Calculated properties

## In$_{3}$Zn$_{2}$La$_{2}$ in P2$_{1}$/m, neutral In monovacancy (6-fold site), supercell size: 28 atoms
HSE06 results
density of states within about 0.4 eV of the Fermi level: 0.376 states/eV per atom

## Rh$_{4}$HfLa$_{2}$Ge$_{3}$ in P-4m2, neutral Ge monovacancy (4-fold site), supercell size: 30 atoms
HSE06 results
density of states within about 0.4 eV of the Fermi level: 0.367 states/eV per atom

## Rh$_{9}$TaPu$_{2}$ in P-3m1
HSE06 results
density of states within about 0.4 eV of the Fermi level: 1.168 states/eV per atom

## Sr2NbO4 in I4/mmm
HSE06 results
density of states within about 0.4 eV of the Fermi level: 0.306 states/eV per atom